We ran DFT-r2SCAN on Ba₂Ni₅Ge₄(001) (C2/m) (Ba termination above Ge) and found that its surface energy γ is 0.5 J/m2.

When an oxygen divacancy (V_O–V_O) in cubic yttrium(III) oxide is calculated with PBE0, the binding energy of the complex ((V_O–V_O) (q = +4) from V_O (q = +2) + V_O (q = +2), energy released on pairing) is -0.98 eV, the binding energy of the complex ((V_O–V_O) (q = +3) from V_O (q = +1) + V_O (q = +2), energy released on pairing) is -0.41 eV, the binding energy of the complex ((V_O–V_O) (q = +2) from V_O (q = +1) + V_O (q = +1), energy released on pairing) is -0.08 eV, the binding energy of the complex ((V_O–V_O) (q = +1) from V_O (q = 0) + V_O (q = +1), energy released on pairing) is 0.44 eV, the binding energy of the complex ((V_O–V_O) (q = 0) from V_O (q = 0) + V_O (q = 0), energy released on pairing) is 0.05 eV and the binding energy of the complex ((V_O–V_O) (q = -1) from V_O (q = -1) + V_O (q = 0), energy released on pairing) is 0.22 eV.